DFT results

Within a mean-field microkinetic model on r²SCAN+rVV10//rev-vdW-DF2 (worse than guessing on published processes), thermal ALD of molybdenum films on Mo(110) from MoBr4, with NH3 as the second reactant (doses: 10 Pa for 2 s then 100 Pa for 10 s, with 5 s purges) (remark: this model missed its lab check; no growth of Mo, with solid MoN favoured; that may be false, as this functional puts deposition too far uphill) is found to have a net growth per cycle (GPC) of Mo at 100 °C of 0.00 atoms/nm², a net growth per cycle (GPC) of Mo at 200 °C of 0.00 atoms/nm², a net growth per cycle (GPC) of Mo at 300 °C of 0.00 atoms/nm² and a net growth per cycle (GPC) of Mo at 400 °C of 0.00 atoms/nm².